First-principles data

Formula  Space group  System  Method  Remark  Result
ordered InSe<sub>0.75</sub>S<sub>0.25</sub>  Pm, monoclinic  neutral native indium interstitial (In<sub>i</sub>), 32-atom cell  r2SCAN+D3(BJ)  -  maximum displacement of a host atom from its unrelaxed position 0.330 Å
Ag<sub>2</sub>GePbS<sub>4</sub>  Ama2, orthorhombic  neutral germanium antisite on the lead site (Ge<sub>Pb</sub>), 32-atom cell, from the pure elements  TM  doubtful: it includes the strain energy of another functional's geometry  defect formation enthalpy ΔH<sub>f</sub> 1.32 eV
In<sub>2</sub>N<sub>4</sub>ScY  P2<sub>1</sub>/m, monoclinic  -  HSE06  -  theoretical largest energy gap near the Fermi level 2.234 eV; theoretical gap between the highest occupied and lowest unoccupied levels 2.234 eV
C<sub>6</sub>Ta<sub>5</sub>W  C2/m, monoclinic  neutral missing tantalum atom (V<sub>Ta</sub>) (site 3 of 3), 36-atom cell  HSE06  -  average DOS within approximately ±0.4 eV of the Fermi level 0.209 states/eV per atom
C<sub>5</sub>GeSi<sub>6</sub>  Pm, monoclinic  -  r2SCAN  -  a 5.615 Å; lattice constant b 3.158 Å; cell parameter along the c axis 7.943 Å
CuF<sub>4</sub>Pb (010) surface  C2/m, monoclinic  11.5 Å film  HSE06  doubtful: the cells may differ in a second way, such as a distortion that only some of them made, so their differences needn't come from the stated change  theoretical energy band gap 3.82 eV
Ge<sub>6</sub>Ni<sub>6</sub>Y  P-31m, trigonal  -  r2SCAN  -  average DOS within approximately ±0.4 eV of the Fermi level 0.522 states/eV per atom
As<sub>3</sub>Ga<sub>3</sub>In<sub>2</sub>Sb<sub>2</sub>  Imm2, orthorhombic  -  PBEsol  -  B<sub>0</sub> 55 GPa
YNiAl3  Pnma  (001) surface, 15.8 Å film  HSEsol  -  average DOS within approximately ±0.2 eV of the Fermi level 0.329 states/eV per atom
AlC<sub>2</sub>GeTi<sub>4</sub>  P-6m2, hexagonal  neutral aluminum antisite on the titanium site (Al<sub>Ti</sub>) (site 1 of 2), 32-atom cell  r2SCAN  -  average displacement of first-nearest-neighbor atoms away from the defect site 0.022 Å; maximum displacement of a host atom from its unrelaxed position 0.022 Å
BaCaMg  I4mm, tetragonal  -  BEEF-vdW  -  average DOS within approximately ±0.4 eV of the Fermi level 1.119 states/eV per atom
Co<sub>6</sub>GeMn<sub>5</sub>  Immm, orthorhombic  -  PBEsol+DMFT  -  theoretical energy band gap 0.00 eV